We ran r2SCAN on ThIr3Si2 (P6/mmm, No. 191) and found that its min. plasma freq. over all directions is 3.08 eV, its maximum plasma frequency over all directions is 9.24 eV, its rms electron velocity at the Fermi level is 9.29 10⁵ m/s, its ρλ is 14.0 10⁻¹⁶ Ω m², its ρ × λ (best axis) is 6.1 10⁻¹⁶ Ω m² and its ρλ along the worst axis is 40.1 10⁻¹⁶ Ω m².